| formula | functional | remark | result |
|---|---|---|---|
| single adatom of Cu on the Ta(110) substrate capped with one pseudomorphic W layer | DFT-PBEsol | not checked against measurements; the added element's arrangement is assumed | activation energy for adatom hopping along the easiest direction 0.364 eV |
| single adatom of Ru on the Mo(110) substrate capped with one pseudomorphic W layer | RPBE | not checked against measurements; the added element's arrangement is assumed | activation energy for adatom hopping along the easiest direction 0.799 eV |
| single H adatom on the bare Ti termination of TiN(111) | r2SCAN+rVV10 | this method missed its lab check on barriers; the program warned about an electronic state; the slab's magnetism may be an artefact | activation energy for adatom hopping along the easiest direction 0.395 eV |
| single adatom of W on the Cu(100) substrate capped with one pseudomorphic Zn layer | r2SCAN+rVV10 | not checked against measurements; the adatom is metastable, as it's lower once it enters or rearranges the surface; functionals disagree on its spin; the added element's arrangement is assumed | activation energy for adatom hopping along the easiest direction 0.556 eV; adatom–substrate atom exchange barrier 0.104 eV |
| single Rh adatom on bare wurtzite ZnO(10-10) | r2SCAN+rVV10 | this method missed its lab check on barriers | activation energy for adatom hopping along the easiest direction 0.309 eV; ΔE$_{hop}$, second easiest direction 0.896 eV |
| a single Zn adatom on bare monoclinic ZrO2(-111) | HSE06//r2SCAN+rVV10 | the same calculation in r2SCAN+rVV10 missed its lab check on barriers | activation energy for adatom hopping along the easiest direction 0.048 eV; ΔE$_{hop}$, second easiest direction 0.059 eV |
| C/β-Mo$_2$N(001) (single adatom, clean surface) | RPBE | the same calculation in r2SCAN+rVV10 missed its lab check on barriers | activation energy for adatom hopping along the easiest direction 2.446 eV |
| single Co adatom on Co(0001) at −3% biaxial strain | RPBE | not checked against measurements | activation energy for adatom hopping along the easiest direction 0.110 eV |
| adsorbed Nb monomer on two Nb monolayers grown pseudomorphically on W(110) | r2SCAN+rVV10 | not checked against measurements; functionals disagree on its spin; the added element's arrangement is assumed | activation energy for adatom hopping along the easiest direction 0.157 eV |
| single Ir adatom on Cl-terminated Si(111) (one Cl per surface Si atom) | rev-vdW-DF2 | the same calculation in r2SCAN+rVV10 missed its lab check on barriers; it lies within the top layers, so is no ordinary adatom; the saddle lies beneath the surface | activation energy for adatom hopping along the easiest direction 0.332 eV |
| one molybdenum adatom on a 1×1 commensurate iridium overlayer two atomic layers thick on Rh(111) | RPBE | not checked against measurements; the added element's arrangement is assumed | activation energy for adatom hopping along the easiest direction 0.546 eV |
| a single N adatom on bare GaN(10-10) | DFT-PBEsol | the same calculation in r2SCAN+rVV10 missed its lab check on barriers; the adatom is metastable, as it's lower once it enters or rearranges the surface | activation energy for adatom hopping along the easiest direction 2.271 eV |
| individual Al atom on the (111) surface of Ir | DFT-PBEsol | the same calculation in r2SCAN+rVV10 missed its lab check on barriers | activation energy for adatom hopping along the easiest direction 0.247 eV |
| O_1/α-Al$_2$O$_3$(0001) (adatom on the bare support) | HSE06//r2SCAN+rVV10 | the same calculation in r2SCAN+rVV10 missed its lab check on barriers | activation energy for adatom hopping along the easiest direction 1.454 eV |
| single Ru adatom on a pseudomorphic Rh overlayer two atomic layers thick on Ru(0001) | DFT-PBEsol | not checked against measurements; functionals disagree on its spin; the added element's arrangement is assumed | activation energy for adatom hopping along the easiest direction 0.449 eV |
| a single Au adatom on bare α-quartz SiO2(0001), closed by siloxane bridges | r2SCAN+rVV10 | this method missed its lab check on barriers | activation energy for adatom hopping along the easiest direction 0.065 eV; ΔE$_{hop}$, second easiest direction 0.065 eV |
| single Rh adatom on bare C54-TiSi2(001) | RPBE | the same calculation in r2SCAN+rVV10 missed its lab check on barriers; a lower route may have been missed; a lower site may have been missed; the adatom is metastable, as it's lower once it enters or rearranges the surface; it may sink or react before it hops; the thin slab distorts; the surface is metastable, as it has a lower form | activation energy for adatom hopping along the easiest direction 0.568 eV; ΔE$_{hop}$, second easiest direction 0.596 eV |
| Si monomer on monolayer MoS$_2$ | r2SCAN+rVV10 | this method missed its lab check on barriers; assumes that the spin changes freely along the path; functionals disagree on its spin | activation energy for adatom hopping along the easiest direction 0.236 eV |
| Ir/β-Si$_3$N$_4$(0001) (single adatom, clean surface) | rev-vdW-DF2 | the same calculation in r2SCAN+rVV10 missed its lab check on barriers; the surface is metastable, as it has a lower form | activation energy for adatom hopping along the easiest direction 2.622 eV |